With r2SCAN+rVV10 on rescaled rev-vdW-DF2 geometries, we obtain for subsurface interstitial S under the Ru(10-10) surface (1.4 S atoms/nm², most stable site 2.15 to 4.3 Å deep) (remark: the same calculation in rev-vdW-DF2 missed its lab check on pure metals; metastable, as a structure with a displaced host atom lies lower) an absorption energy (S taken from gaseous H2S minus H2, negative if exothermic) of 3.84 eV and an energy relative to S on the surface of 6.73 eV.
With BEEF-vdW on rescaled rev-vdW-DF2 geometries, we obtain for Si-terminated IrSi(011) with subsurface interstitial P (axes b < a < c, 1.3 P atoms/nm², most stable site 2.15 to 4.3 Å deep) (remark: the same calculation in rev-vdW-DF2 missed its lab check on pure metals; a whole plane shifted sideways, so it may depend on the slab's size) an absorption energy (P taken from gaseous PH3 minus 3/2 H2, negative if exothermic) of 2.09 eV and an energy relative to P on the surface of 2.79 eV.
Calculations on subsurface interstitial S under the Si-terminated NiSi2(111) surface (2.0 S atoms/nm², most stable site 2.58 to 5.16 Å deep) with RPBE on rescaled rev-vdW-DF2 geometries (remark: the same calculation in rev-vdW-DF2 missed its lab check on pure metals; a whole plane shifted sideways, so it may depend on the slab's size) yield an absorption energy (S taken from gaseous H2S minus H2, negative if exothermic) of 3.67 eV and an energy relative to S on the surface of 4.22 eV.
With rev-vdW-DF2, we obtain for subsurface interstitial S under the Co/Si-terminated CoSi2(110) surface (1.2 S atoms/nm², most stable site 2.15 to 4.3 Å deep) (remark: this method missed its lab check on pure metals; a host atom moved far off its site) an absorption energy (S taken from gaseous H2S minus H2, negative if exothermic) of 3.26 eV and an energy relative to S on the surface of 4.60 eV.
Calculations on Pd(100) with subsurface interstitial S (1.6 S atoms/nm², most stable site 2.15 to 4.3 Å deep) with rev-vdW-DF2 (remark: this method missed its lab check on pure metals) yield an absorption energy (S taken from gaseous H2S minus H2, negative if exothermic) of 0.15 eV and an energy relative to S on the surface of 2.71 eV.
Calculations on subsurface interstitial N in stepped Rh(211) (1.4 N atoms/nm², most stable site 2.15 to 4.3 Å deep) with r2SCAN+rVV10 on rescaled rev-vdW-DF2 geometries (remark: the same calculation in rev-vdW-DF2 missed its lab check on pure metals; the slab may have a lower magnetic state) yield an absorption energy (N taken from gaseous NH3 minus 3/2 H2, negative if exothermic) of 2.63 eV and an energy relative to N on the surface of 2.50 eV.
Calculations on subsurface interstitial S under the Si-terminated TaSi2(10-12) surface (1.0 S atoms/nm², most stable site up to 2.15 Å deep) with BEEF-vdW on rescaled rev-vdW-DF2 geometries (remark: the same calculation in rev-vdW-DF2 missed its lab check on pure metals; a host atom moved far off its site; metastable, as a structure with a displaced host atom lies over 1 eV lower) yield an absorption energy (S taken from gaseous H2S minus H2, negative if exothermic) of 3.58 eV and an energy relative to S on the surface of 5.64 eV.